Calculated properties

Task: estimate the r2SCAN+rVV10 result for hexagonal As2In2Sr (space group P63/mmc).
Answer: average phonon frequency of the Sr atoms 113 cm-1, average phonon frequency of the In atoms 114 cm-1 and average phonon frequency of the As atoms 154 cm-1

Q: What does r2SCAN+rVV10 give for In2VTe4 (space group P-3m1)?
A: The average phonon frequency of the In atoms is 116 cm-1, the average phonon frequency of the V atoms is 184 cm-1 and the average phonon frequency of the Te atoms is 105 cm-1.

Task: estimate the r2SCAN result for Li3AlF6 (space group Pna21).
Answer: average phonon frequency of the Li atoms 369 cm-1, average phonon frequency of the Al atoms 463 cm-1 and average phonon frequency of the F atoms 321 cm-1

Task: estimate the r2SCAN result for ErB2C2 (space group P4/mbm).
Answer: average phonon frequency of the Er atoms 117 cm-1, average phonon frequency of the B atoms 717 cm-1 and average phonon frequency of the C atoms 695 cm-1

Q: What does r2SCAN give for tetragonal Ca2MgN4Np (space group I4/mmm)?
A: The average phonon frequency of the Ca atoms is 262 cm-1, the average phonon frequency of the Mg atoms is 206 cm-1, the average phonon frequency of the Np atoms is 156 cm-1 and the average phonon frequency of the N atoms is 425 cm-1.

Q: What does r2SCAN give for orthorhombic Ba2F6Pd (space group Cmce)?
A: The average phonon frequency of the Ba atoms is 105 cm-1, the average phonon frequency of the Pd atoms is 185 cm-1 and the average phonon frequency of the F atoms is 253 cm-1.

Q: What does r2SCAN+rVV10 give for orthorhombic La2OSe2 (space group Pnma)?
A: The average phonon frequency of the La atoms is 119 cm-1, the average phonon frequency of the O atoms is 339 cm-1 and the average phonon frequency of the Se atoms is 129 cm-1.

Q: What does r2SCAN+rVV10 give for monoclinic Bi3Ca8Sb3 (space group C2)?
A: The average phonon frequency of the Ca atoms is 150 cm-1, the average phonon frequency of the Bi atoms is 65 cm-1 and the average phonon frequency of the Sb atoms is 92 cm-1.

Q: What does r2SCAN+U+rVV10 give for rhombohedral Br2Ni (space group R-3m)?
A: The average phonon frequency of the Ni atoms is 165 cm-1 and the average phonon frequency of the Br atoms is 128 cm-1.

Task: estimate the r2SCAN result for monoclinic Bi2O10Se3 (space group C2/c).
Answer: average phonon frequency of the Bi atoms 94 cm-1, average phonon frequency of the Se atoms 280 cm-1 and average phonon frequency of the O atoms 412 cm-1

Task: estimate the r2SCAN+rVV10 result for GaAsSeS3 (space group P1).
Answer: average phonon frequency of the Ga atoms 177 cm-1, average phonon frequency of the As atoms 220 cm-1, average phonon frequency of the Se atoms 141 cm-1 and average phonon frequency of the S atoms 242 cm-1

Q: What does r2SCAN+rVV10 give for monoclinic S3SeSi2 (space group Cm)?
A: The average phonon frequency of the Si atoms is 387 cm-1, the average phonon frequency of the Se atoms is 143 cm-1 and the average phonon frequency of the S atoms is 257 cm-1.